Within PBEsol, a platinum-for-cobalt substitution in CoNiSi4 [R-3m, no. 166] (1 in 4) is found to have a D(E) averaged from about 0.4 eV below to about 0.4 eV above EF of 0.208 states/eV per atom.
Pd6Si2Ge [P-6, no. 174] was studied in LDA (VWN), where its D(E) averaged from about 0.4 eV below to about 0.4 eV above EF equals 0.224 states/eV per atom.
Within r2SCAN, a bismuth-for-tantalum substitution in W2CTa [R-3m, no. 166] (1 in 7) is found to have a D(E) averaged from about 0.4 eV below to about 0.4 eV above EF of 0.490 states/eV per atom.
Within PBEsol, a neutral tantalum vacancy in TaVC2 [P4/mmm, no. 123] (32-atom cell) is found to have a D(E) averaged from about 0.4 eV below to about 0.4 eV above EF of 0.419 states/eV per atom.
A tin-for-silicon substitution in C54-titanium disilicide (under +2.4% of biaxial strain in the (001) plane, 1 in 24) was studied in PBE, where its D(E) averaged from about 0.4 eV below to about 0.4 eV above EF equals 0.375 states/eV per atom.
A hydrogen-for-nitrogen substitution in HfNbCN [P3m1, no. 156] (1 in 9) was studied in PBEsol, where its D(E) averaged from about 0.4 eV below to about 0.4 eV above EF equals 0.260 states/eV per atom.
A nanosheet of Ir3RhAs4I4 was studied in PBE, where its D(E) averaged from about 0.4 eV below to about 0.4 eV above EF equals 0.601 states/eV per atom.
ordered Sc0.5Ga0.5N [P4/mmm, no. 123] was studied in RPBE, where its D(E) averaged from about 0.4 eV below to about 0.4 eV above EF equals 0.024 states/eV per atom.
Within LDA, a gallium-for-silicon substitution (site 3 of 9) in ordered Ge0.5Si4.5C [Pm, no. 6] (1 in 18) is found to have a D(E) averaged from about 0.4 eV below to about 0.4 eV above EF of 0.096 states/eV per atom.
Si2CGe [P3m1, no. 156] was studied in PBEsol, where its D(E) averaged from about 0.4 eV below to about 0.4 eV above EF equals 0.196 states/eV per atom.
Within r2SCAN, TiNbCN [R3m, no. 160] is found to have a D(E) averaged from about 0.4 eV below to about 0.4 eV above EF of 0.336 states/eV per atom.
Ti2SnCN2 [P3m1, no. 156] was studied in PBE, where its D(E) averaged from about 0.4 eV below to about 0.4 eV above EF equals 0.259 states/eV per atom.
Within revTPSS, a niobium-for-titanium substitution (next to 6 C) in Zr2Ti2C3N [R3m, no. 160] (12.5% Nb) is found to have a D(E) averaged from about 0.4 eV below to about 0.4 eV above EF of 0.237 states/eV per atom.
A neutral germanium vacancy (next to 4 Si) in SnGeSi [P3m1, no. 156] (24-atom cell) was studied in PBEsol, where its D(E) averaged from about 0.4 eV below to about 0.4 eV above EF equals 0.242 states/eV per atom.
Al substituting for Ni (site 2 of 2) in RuCoNi2Si8 [P2/m] (1 in 4) was studied in LDA, where its D(E) averaged from about 0.4 eV below to about 0.4 eV above EF equals 0.326 states/eV per atom.
TaWS3Se [P3m1, no. 156] was studied in rev-vdW-DF2, where its D(E) averaged from about 0.4 eV below to about 0.4 eV above EF equals 0.344 states/eV per atom.